DFT results

Sc5PSe4 (space group I4/m), (100) surface, 12.8 Å film / HSE03 / calculated bandgap energy 0.00 eV
Ga1 Ni1 O6 Si1 Sn1 (space group R3) / DFT-HSE06 (remark: doubtful: the run may have ended in a false, metastable or unconverged electronic or spin state) / total magnetic moment per atom 0.14 μB/atom
Cd3 S1 Se2 (space group P6_3mc), neutral Cd self-interstitial (Cd_i), 48 atoms per supercell / r2SCAN+D3(BJ)-ATM (remark: doubtful) / total spin moment per cell 0.222 μ_B / largest local spin magnetic moment μ_spin 0.066 μ_B
(100) ordered In0.25Ga0.75N surface (space group I-42m), 6.9-Å-thick slab / MACE-MPA-0 (machine-learned potential) / surface formation energy 1.98 J m-2